At the HSE level, the Pt(C) defect in 3C-SiC [#216] (charge +1, 1 unpaired electron) (remark: from a small supercell, whose images affect the defect strongly) shows a distance from Pt to Si (the 3 nearest Si) of 2.24 Å, a stretching force constant between Pt and Si (the 3 nearest Si) of 14.8 eV/Å², a distance from Pt to Si (the 4th nearest Si) of 2.26 Å and a stretching force constant between Pt and Si (the 4th nearest Si) of 13.6 eV/Å².